First-principles data

| formula | symmetry | system | theory | result |
|---|---|---|---|---|
| GaAlAs2 | P3m1 | - | GLLB-SC | computed smallest direct gap 1.734 eV |
| Fe$_{7}$CoPdNi$_{5}$ | P4mm | -1.5% (001) biaxial strain, out-of-plane dimension fixed | vdW-DF-C09 | density of states within about 0.4 eV of the Fermi level 0.961 states/eV per atom; spin polarisation near the Fermi level -13.12 %; largest spin moment on one atom 2.560 μB |
| CdCl2-type CdBr$_{2}$ | R-3m | - | PBE+D3(BJ) | volume 29.0 Å³/atom |
| GeBi$_{2}$Sb$_{2}$Te$_{7}$ | P-3m1 | (0001) in-plane biaxial strain of -2.4% | rev-vdW-DF2 | lattice constant a 4.242 Å; lattice constant c 24.40 Å; density 7.106 g/cm³; mean distance to the nearest neighbour 3.034 Å; shortest distance from Bi to its first shell of neighbours 3.054 Å; longest distance from Bi to its first shell of neighbours 3.237 Å |